DFT results

initially unpassivated, dimerized silicon (100) in the buckled p(2×2) structure, after taking up 5.1 HBr per nm² by adsorption, removal of one surface atom as SiBr4(g), surface unit cell of 1.18 nm²; HSE06//r2SCAN+rVV10 (remark: not checked against measurements; a rebuilt layer, which a real surface needn't reach; an upper bound); energy cost of removal at the easiest site found, with any ligands abstracted from the surface 3.75 eV